When Fe4SrBaO8 [#162] (element: Fe) is calculated with PBEsol+U+V, the average Hubbard interaction ⟨U⟩ by the linear-response (LR) method is 6.28 eV, the average metal–ligand intersite Hubbard V from linear response is 1.50 eV and the PBEsol+U+V d-orbital weight at the VBM is 13 %.
We ran PBEsol+U+V on tetragonal palladium(II) oxide (element: Pd) and found that its average Hubbard interaction ⟨U⟩ by the linear-response (LR) method is 7.30 eV, its average metal–ligand intersite Hubbard V from linear response is 1.01 eV and its PBEsol+U+V d-orbital weight at the VBM is 55 %.